Calculated properties

PW91 predicts that MoNbN2 in R-3m has a DOS within ~0.2 eV of EF of 0.686 states/eV per atom and an avg. Fermi velocity vF of 5.287 10⁵ m/s.
PBEsol predicts that TiNiSi2 in P4/mmm, No. 123 (+1% biaxial strain parallel to (001)) has a DOS within ~0.2 eV of EF of 0.465 states/eV per atom, an avg. Fermi velocity vF of 4.374 10⁵ m/s, an energy difference ΔE with respect to the unstrained lattice of 1.732 meV per atom and an average in-plane stress (tensile positive) of 2.779 GPa.